We ran PBEsol on the (100) surface plane of tetragonal MnGa3 (P4_2/mnm, tetragonal) (film thickness 12.3 Å) and found that its work function φ is 4.16 eV.
When the (101) surface plane of tetragonal Ti4WGe3 (I4/mcm, tetragonal) (film thickness 9.0 Å) is calculated with r²SCAN+SOC, the work function φ is 3.95 eV.
We ran HSE12s on the (101) surface plane of tetragonal Sc5PtIn4 (P4/mmm, tetragonal) (film thickness 9.6 Å) and found that its work function φ is 3.54 eV.
We ran PBEsol on the (0001) surface plane of hexagonal Bi3Se3O (P6_3/m, hexagonal) (film thickness 12.1 Å) and found that its work function φ is 3.96 eV.
When the (10-10) surface of ReO3 (P6/mmm) (9.3 Å film) is calculated with vdW-DF-cx, the work function φ is 6.52 eV. In the lab, ReO3 (Pm-3m) shows a work function of 6.75 eV (polycrystalline thin film).
We ran HSEsol on the (010) surface of Sc3In2Se6 (C2/m) (5.8 Å film) and found that its work function φ is 5.28 eV.
When the (001) surface plane of orthorhombic TaNb2Ge6 (C222, orthorhombic) (film thickness 20.2 Å) is calculated with HSE06, the work function φ is 4.36 eV.
When the (100) surface of Y3Sn7 (Cmmm) (8.7 Å film) is calculated with r2SCAN, the work function φ is 3.93 eV.
We ran HSE12s on the (010) surface plane of monoclinic La3Pt2Ge4 (C2/m, monoclinic) (film thickness 6.5 Å) and found that its work function φ is 3.80 eV.
When the (100) surface plane of tetragonal ZrTiCu (P4/nmm, tetragonal) (film thickness 6.1 Å) is calculated with PBEsol, the work function φ is 3.60 eV.
We ran PBEsol on the (110) surface of RhCoZnAl (F-43m) (6.2 Å film) and found that its work function φ is 4.83 eV.
When the (10-10) surface plane of trigonal PtAg (P-3m1, trigonal) (film thickness 9.6 Å) is calculated with LDA (remark: doubtful: the cells may differ in a second way, such as a distortion that only some of them made, so their differences needn't come from the stated change), the work function φ is 5.35 eV.